DFT results

monoclinic F6LiNiZn [Pc, No. 7]
functional: r2SCAN+U
energy of formation: -2.42 eV/atom